## CuAu<sub>2</sub>F<sub>8</sub> (copper gold fluoride) (P-1)
r2SCAN+rVV10 results
elastic constant (C24): 1.3 GPa
elastic constant (C25): 2.8 GPa
elastic constant (C26): -2.1 GPa
elastic constant (C34): 3.5 GPa
elastic constant (C35): -16.6 GPa
elastic constant (C36): -2.7 GPa

## ZrMo2O8 (C2/m)
r2SCAN+rVV10 results
elastic constant (C44): 32.1 GPa
elastic constant (C55): 31.0 GPa
elastic constant (C66): 43.6 GPa
elastic constant (C15): -0.9 GPa
elastic constant (C25): -19.7 GPa
elastic constant (C35): 4.9 GPa

## intermetallic Ba<sub>2</sub>PtAu (P2<sub>1</sub>/m)
r2SCAN results
shear modulus: 16.1 GPa
Young's modulus: 42.7 GPa
Poisson ratio: 0.32
density: 8.78 g/cm³
hydrostatic bulk modulus: 40.3 GPa
universal anisotropy index: 0.36

## Rb<sub>2</sub>AuH<sub>3</sub> (rubidium gold hydride) (C2/c)
r2SCAN results
electron mass (at 14° from c): 0.32 m_e
electron mass (along b): 0.68 m_e
electron mass (at 14° from the normal to the bc plane): 0.73 m_e

## NaYbCl<sub>4</sub> (sodium ytterbium chloride) (P2/c)
r2SCAN+rVV10 results
volume: 26 Å³ per atom

## Ba3Sr3Bi2N2 (P63/mmc)
r2SCAN+rVV10 results
electron density of states mass: 0.78 m_e
effective density of conduction states at 300 K: 1.7e+19 per cm³
distance to the next conduction band: 0.00 eV
hole mass: 0.34 m_e
hole density of states mass: 0.33 m_e
effective density of valence states at 300 K: 4.8e+18 per cm³

## Sc<sub>3</sub>PdAl<sub>3</sub>Ge<sub>2</sub> (scandium palladium aluminum germanide) (P-62m)
r2SCAN results
mean interband ε2 from 800 to 2500 nm: 21

## Pd<sub>3</sub>AgS (palladium silver sulfide) (Pma2)
r2SCAN results
field gradient Vzz (Ag): 5.09 ×10²¹ V/m²
field gradient's asymmetry (Ag): 0.23
field gradient Vzz (S): 1.08 ×10²¹ V/m²
field gradient's asymmetry (S): 0.07
quadrupole coupling size (S): 1.82 MHz
highest NQR line (S): 0.910 MHz

## intermetallic CrCo<sub>2</sub>Ni<sub>5</sub> (Pbam)
r2SCAN results
field gradient Vzz (Cr): 1.02 ×10²¹ V/m²
field gradient's asymmetry (Cr): 0.57
quadrupole coupling size (Cr): 3.70 MHz
highest NQR line (Cr): 1.95 MHz
field gradient Vzz (Co): 4.68 ×10²¹ V/m²
field gradient's asymmetry (Co): 0.31

## Ge2 Nd1 Ni2 (I4/mmm)
r2SCAN results
colour CIELAB (L*): 68
colour CIELAB (a*): 0.00
colour CIELAB (b*): -3
colour CIELAB (C*): 3

## Tl<sub>3</sub>BiNp<sub>2</sub>S<sub>6</sub> (thallium bismuth neptunium sulfide) (C2/m)
r2SCAN+rVV10 results
distance to the next valence band of its spin: 0.23 eV

## K<sub>3</sub>NaCr<sub>2</sub>O<sub>8</sub> (potassium sodium chromium oxide) (P-3m1)
r2SCAN results
electron mass (in the ab plane): 7.1 m_e
electron mass (along c): 12 m_e

## intermetallic Ti<sub>2</sub>Ru<sub>3</sub>Al (P4/mmm)
r2SCAN results
absorption of a small sphere in water (400 to 700 nm): 6.6 μm²/μm³
absorption of a small sphere in water (700 to 1350 nm): 4.6 μm²/μm³

## K2CdBr4 (P21)
r2SCAN+rVV10 results
formation energy: -1.6 eV per atom

## CaMgAu4 (P6/mmm)
r2SCAN results
calculated band gap: 0.0 eV

## intermetallic Mg<sub>5</sub>Cu<sub>2</sub>Ga<sub>5</sub> (C2/m)
r2SCAN results
mean Bader charge (Mg): 1.55 e
mean Bader charge (Cu): -0.97 e
mean Bader charge (Ga): -1.16 e